Relaxed structures from a DFT study of interstitial H in amorphous Al-Sn-Zn oxide (Al:Sn:Zn = 1:2:4)

They can include metastable forms and reference structures, such as a clean host or a free molecule. Learned potentials proposed many of the starting structures, and made any amorphous part.

A periodic cell (Al10HO95Sn20Zn40, charge -1), relaxed in r2SCAN:
166
Lattice="12.6498 0 0 0 12.6498 0 0 0 12.6498" pbc="T T T"
O 5.427 11.119 0.042
O 12.116 0.626 0.1
O 10.113 8.105 0.143
O 7.348 6.073 0.205
O 4.351 6.925 0.241
O 5.461 1.327 0.428
O 1.746 6.173 0.474
Al 3.731 10.922 0.614
O 12.515 3.707 0.724
O 2.991 9.313 0.679
Sn 9.928 10.146 0.817
O 9.953 5.08 0.871
O 1.423 11.41 1.028
Sn 3.386 5.382 1.213
Sn 0.815 9.518 1.214
O 8.087 9.358 1.455
O 2.048 1.278 1.56
O 10.179 2.221 1.599
O 5.151 4.371 1.618
Zn 10.267 6.916 1.683
Zn 11.153 0.382 1.848
Zn 4.406 8.109 1.809
Zn 8.248 2.025 1.896
Zn 6.833 5.376 1.935
Zn 1.275 2.996 2.033
O 11.591 9.568 1.966
O 9.726 11.764 1.964
Zn 5.276 0.592 2.209
Sn 11.047 4.076 2.245
O 3.87 11.717 2.255
O 5.51 9.419 2.581
O 7.197 0.627 2.701
O 7.46 3.67 2.736
O 2.717 4.112 2.723
O 11.649 5.977 2.725
O 3.306 6.843 2.827
Sn 1.945 12.287 2.797
O 6.162 6.813 3.025
O 0.009 0.052 3.147
O 8.851 7.113 3.086
Sn 7.267 8.486 3.056
O 1.375 9.567 3.136
H 8.245 3.991 3.241
Zn 8.231 11.652 3.181
O 12.434 3.092 3.329
Zn 4.666 3.472 3.268
O 9.727 4.284 3.831
O 4.796 1.693 3.866
Zn 4.67 10.629 3.872
Zn 12.18 9.617 4.019
Zn 2.468 8.217 4.071
Zn 2.831 5.432 4.151
Zn 12.432 6.642 4.336
O 7.74 9.957 4.301
O 10.367 1.19 4.368
Sn 12.383 1.491 4.537
O 11.047 8.01 4.631
Zn 6.566 1.05 4.654
Sn 9.552 6.148 4.714
O 10.581 10.5 4.701
O 2.631 12.124 4.673
Zn 5.93 6.04 4.769
Zn 9.296 2.677 4.942
O 5.651 11.868 4.942
O 1.616 2.05 5.044
O 4.547 4.655 5.001
O 1.585 6.634 4.974
Zn 3.383 1.262 5.096
O 3.669 9.354 5.125
O 8.253 12.465 5.108
O 7.703 5.429 5.541
Sn 10.173 12.167 5.622
Al 10.006 9.118 5.718
O 11.28 5.739 5.827
O 0.642 9.629 5.794
Zn 2.288 10.594 5.823
O 7.501 2.385 5.864
O 12.195 12.586 5.928
O 6.115 7.541 5.967
O 8.991 7.634 6.032
Sn 7.108 11.039 6.064
O 12.145 2.482 6.326
O 9.612 3.717 6.561
Zn 4.743 8.707 6.585
Al 1.409 2.81 6.661
Al 4.284 4.242 6.738
O 8.956 10.406 6.711
O 3.281 2.78 6.759
Zn 1.681 6.164 6.863
Al 7.526 7.109 6.898
Sn 7.723 3.994 7.163
Sn 11.41 4.194 7.196
O 0.819 4.425 7.173
Zn 11.356 7.062 7.346
O 10.976 8.945 7.302
O 6.695 0.014 7.444
O 10.002 0.549 7.354
Zn 8.165 1.176 7.425
O 3.455 5.629 7.392
O 5.821 10.214 7.413
Sn 0.279 9.484 7.745
Sn 11.99 0.825 7.774
O 5.701 3.888 7.822
O 0.601 7.367 7.962
O 2.234 10.091 7.979
O 1.207 1.715 8.146
O 7.738 5.757 8.074
O 7.778 8.273 8.315
O 0.011 11.579 8.315
O 3.642 12.617 8.336
Zn 3.303 1.8 8.526
O 10.816 5.618 8.541
O 4.762 8.081 8.473
Zn 9.427 9.51 8.546
O 11.311 2.849 8.731
O 8.363 2.636 8.778
Sn 5.468 11.853 8.802
Zn 2.027 11.798 9.03
Zn 3.893 6.456 9.06
Zn 9.024 6.594 9.2
Zn 3.228 9.122 9.318
Sn 6.293 9.081 9.388
Al 5.326 4.053 9.627
O 7.242 10.909 9.634
O 10.002 11.053 9.571
O 3.717 3.274 9.657
Zn 0.936 6.412 9.706
O 12.442 9.428 9.736
O 11.447 0.767 9.826
Al 9.958 1.978 9.76
Zn 0.308 2.697 9.809
O 4.671 10.316 9.92
O 2.547 7.476 10.147
O 9.821 8.155 10.092
O 5.204 5.683 10.164
Zn 7.191 1.787 10.343
Sn 11.847 11.411 10.27
O 5.675 0.492 10.357
O 1.169 4.507 10.394
Zn 10.795 4.977 10.442
O 8.792 0.747 10.489
Al 8.633 11.623 10.489
O 1.103 11.866 10.748
O 6.248 3.311 10.906
O 8.991 5.611 10.892
Al 2.549 3.534 10.958
O 12.048 6.391 11.008
O 1.613 2.038 11.141
O 10.334 3.162 11.09
O 6.769 8.365 11.247
Sn 11.501 8.368 11.223
Zn 5.835 6.576 11.719
Zn 8.538 7.406 11.772
Al 5.072 0.06 11.943
O 11.366 10.376 11.978
Zn 2.544 7.681 12.091
O 8.593 10.877 12.065
O 3.348 12.318 12.147
Sn 8.439 4.265 12.343
Zn 0.346 5.24 12.314
O 0.608 8.431 12.272
Sn 1.445 0.429 12.356
O 3.422 3.947 12.374
Zn 11.312 2.33 12.503
Zn 5.237 3.17 12.628
Zn 6.929 9.968 12.589

A periodic cell (Al10HO95Sn20Zn40, charge -1), relaxed in HSE06:
166
Lattice="12.6498 0 0 0 12.6498 0 0 0 12.6498" pbc="T T T"
O 5.408 11.113 0.048
O 12.13 0.636 0.11
O 10.121 8.119 0.148
O 7.35 6.07 0.191
O 4.357 6.92 0.242
O 5.445 1.314 0.421
O 1.761 6.181 0.484
Al 3.714 10.929 0.628
O 12.5 3.728 0.73
O 2.985 9.32 0.692
Sn 9.926 10.158 0.805
O 9.939 5.08 0.886
O 1.435 11.411 1.058
Sn 3.396 5.385 1.208
Sn 0.807 9.526 1.23
O 8.094 9.36 1.449
O 2.045 1.298 1.532
O 10.183 2.232 1.605
O 5.143 4.364 1.615
Zn 10.262 6.916 1.691
Zn 11.159 0.38 1.848
Zn 4.4 8.114 1.801
Zn 8.252 2.027 1.889
Zn 6.814 5.383 1.919
O 11.583 9.613 1.946
Zn 1.259 3.014 2.022
O 9.722 11.767 1.952
Zn 5.288 0.592 2.205
Sn 11.042 4.085 2.248
O 3.866 11.727 2.26
O 5.521 9.404 2.58
O 7.202 0.634 2.709
O 7.49 3.686 2.701
O 2.714 4.116 2.703
O 11.665 5.972 2.704
O 3.343 6.821 2.829
Sn 1.96 12.352 2.779
O 6.206 6.816 3.043
Sn 7.284 8.492 3.047
O 0.031 0.088 3.146
O 8.873 7.14 3.114
O 1.33 9.453 3.137
H 8.272 4.012 3.197
Zn 8.235 11.655 3.185
O 12.419 3.09 3.323
Zn 4.645 3.472 3.269
O 9.728 4.304 3.83
O 4.788 1.693 3.865
Zn 4.686 10.618 3.869
Zn 12.161 9.595 4.024
Zn 2.832 5.418 4.143
Zn 2.479 8.18 4.073
Zn 12.417 6.617 4.334
O 7.73 9.952 4.299
O 10.371 1.195 4.38
Sn 12.379 1.504 4.54
O 2.61 12.145 4.648
Zn 6.563 1.042 4.658
Sn 9.534 6.148 4.732
O 11.047 8.003 4.656
O 10.577 10.499 4.722
Zn 5.941 6.038 4.778
Zn 9.298 2.694 4.943
O 5.671 11.853 4.944
O 1.605 2.066 5.042
O 4.543 4.654 5.008
O 1.578 6.606 4.968
Zn 3.373 1.277 5.102
O 3.664 9.352 5.121
O 8.268 12.454 5.116
O 7.711 5.418 5.55
Sn 10.185 12.173 5.614
Al 10.005 9.114 5.737
O 11.258 5.725 5.826
O 0.629 9.644 5.814
Zn 2.268 10.59 5.777
O 7.501 2.386 5.87
O 12.192 12.604 5.926
O 6.112 7.517 5.996
O 8.992 7.623 6.05
Sn 7.122 11.037 6.067
O 12.136 2.486 6.32
O 9.606 3.715 6.571
Zn 4.762 8.718 6.582
Al 1.392 2.811 6.661
Al 4.277 4.242 6.744
O 8.945 10.386 6.713
O 3.27 2.781 6.755
Zn 1.674 6.153 6.86
Al 7.526 7.099 6.915
Sn 7.721 3.984 7.17
Sn 11.4 4.187 7.196
O 0.799 4.42 7.173
O 10.009 0.528 7.346
Zn 11.369 7.057 7.333
O 10.982 8.941 7.313
O 6.702 0.001 7.448
Zn 8.174 1.168 7.419
O 3.446 5.62 7.402
O 5.84 10.215 7.41
Sn 11.984 0.825 7.771
O 5.697 3.884 7.82
Sn 0.279 9.483 7.753
O 0.606 7.372 7.959
O 2.219 10.084 8.002
O 1.195 1.71 8.135
O 7.744 5.739 8.073
O 7.776 8.254 8.335
O 0.005 11.58 8.309
O 3.656 12.619 8.364
Zn 3.294 1.803 8.518
O 10.828 5.61 8.537
O 4.771 8.095 8.48
Zn 9.429 9.505 8.552
O 11.31 2.823 8.705
O 8.36 2.626 8.771
Sn 5.479 11.851 8.803
Zn 2.024 11.794 9.026
Zn 3.911 6.465 9.057
Zn 9.03 6.584 9.2
Zn 3.238 9.122 9.32
Sn 6.301 9.087 9.383
Al 5.315 4.047 9.625
O 7.251 10.903 9.63
O 10 11.052 9.573
O 3.705 3.276 9.657
Zn 0.937 6.43 9.717
O 12.433 9.43 9.736
O 11.447 0.754 9.813
Al 9.967 1.972 9.757
Zn 0.305 2.698 9.803
O 4.692 10.319 9.907
O 9.831 8.151 10.104
O 5.211 5.674 10.158
O 2.557 7.476 10.156
Zn 7.193 1.783 10.349
Sn 11.843 11.406 10.254
O 5.689 0.467 10.366
O 1.157 4.503 10.402
Zn 10.807 4.989 10.442
O 8.799 0.748 10.489
Al 8.636 11.626 10.488
O 1.086 11.869 10.749
O 6.228 3.297 10.897
O 9.007 5.616 10.898
Al 2.539 3.533 10.959
O 12.055 6.413 11.018
O 1.613 2.033 11.14
O 10.38 3.157 11.066
O 6.769 8.372 11.233
Sn 11.5 8.382 11.231
Zn 5.835 6.586 11.708
Zn 8.549 7.418 11.767
Al 5.059 0.045 11.941
O 11.344 10.385 11.956
Zn 2.537 7.691 12.1
O 8.587 10.89 12.066
O 3.333 12.312 12.148
Sn 1.437 0.425 12.345
Sn 8.444 4.283 12.34
Zn 0.357 5.258 12.327
O 0.595 8.454 12.291
O 3.411 3.955 12.37
Zn 11.309 2.338 12.518
Zn 5.219 3.158 12.617
Zn 6.925 9.977 12.581
